DFT results

transition-state theory on r2SCAN+rVV10 run on amorphous Na2Si2O5, reaction Na-O + H2O → Na-OH + H-O of one molecule with one Na-O bond, at one 2.23 Å bond picked as typical, with the attacked Na bonded to 5 O, and the leaving O to 1 Si and 3 Na at angles of 97°, 97° and 134° to the bond (remark: not checked against measurements; a learned potential made the glass; other bonds change too; may be several orders of magnitude too high; the search is unsure in glasses with a metal; the attacked bond doesn't fully break; no tunnelling or back reaction) finished: lg r at 25 °C (reaction frequency r per bond in s⁻¹, gas uptake equilibrated at 1 bar) = -14.6
transition-state theory on r2SCAN+rVV10 run on ZrO2 (amorphous), reaction Zr-O + NH3 → Zr-NH2 + H-O of one molecule with one Zr-O bond, breaking one 2.02 Å bond, chosen for its low saddle-point energy, between an attacked Zr with 6 O ligands and a leaving O linking 3 Zr at 130° and 132° to the bond (remark: not checked against measurements; a learned potential made the glass; other bonds change too; the search is unsure in glasses with a metal; the attacked bond doesn't fully break; no tunnelling or back reaction) finished: lg r at 400 °C (reaction frequency r per bond in s⁻¹, gas uptake equilibrated at 1 bar) = 0.6, lg r at 900 °C (reaction frequency r per bond in s⁻¹, gas uptake equilibrated at 1 bar) = 2.4